Q: What does BEEF-vdW give for SnGe3S2Se6 [Pm]?
A: The mean atomic volume is 25.8 Å³ per atom.

Q: What does TASK give for In2GaAsBi2 [Imm2]?
A: The mean density of states in a window of roughly ±0.2 eV centred on E_F is 0.026 states/eV per atom.

Task: estimate the r2SCAN result for BaBe2P2 [I4/mmm].
Answer: hole effective mass m_h* harmonically averaged over directions 0.224 mₑ

Task: estimate the SevenNet-l3i5+D3(BJ) (machine-learned potential) result for GaSeF [C2/m].
Answer: formation enthalpy -1.43 eV atom⁻¹

Q: What does PBEsol give for Sr4AsBiO [I4mm]?
A: The calculated direct band gap is 1.038 eV.

Task: estimate the r2SCAN result for Nb2Ta3 [C2/m].
Answer: lowest optical phonon frequency at Γ (imaginary shown as negative) 71.99 1/cm

Q: What does r2SCAN give for MoV2C2 [R-3m]?
A: The mean atomic volume is 10.7 Å³ per atom.

Q: What does PET-MAD-S 1.6 (machine-learned potential) give for TaVWSi6 [Fmm2]?
A: The mean atomic volume is 13.4 Å³ per atom.

Task: estimate the r²SCAN+D3(BJ) result for Ca4Si2SeS7 [Pm] (remark: doubtful: it includes the strain energy of another functional's geometry).
Answer: formation enthalpy -1.78 eV atom⁻¹

Q: What does PBEsol+DMFT give for MnPtO3 [R-3]?
A: The largest local d moment surviving at long times in the paramagnet is 4.792 μ_B and the instantaneous d-shell moment (maximum over sites) is 4.814 μ_B.

Q: What does HSE06 give for CdZnTe2 [P-4m2] (remark: without LO-TO splitting)?
A: The highest phonon wavenumber at q = 0 (without LO–TO splitting) is 182 1/cm.

Q: What does r2SCAN give for La2GeTiO6 [R-3]?
A: The calculated E_gap is 1.41 eV.

Task: estimate the M06-SX result for Hg4Te3S [P-43m].
Answer: calculated E_gap 0.20 eV

Task: estimate the r2SCAN result for CaLa3Cd4Si4 [C2/m].
Answer: theoretical density 5.680 g/cm³, average nearest-neighbor distance 2.821 Å, lattice parameter along the a axis 18.93 Å, b 4.460 Å, c-axis lattice parameter 7.708 Å and conventional unit cell angle β 113.7 °

Q: What does AM05 give for BaAg2MoS4 [I222] (remark: not the ground state)?
A: The magnetic moment is 0.24 μB/atom.

Task: estimate the r2SCAN result for KCdF2Br [P4/mmm].
Answer: hole effective mass m_h* harmonically averaged over directions 0.685 mₑ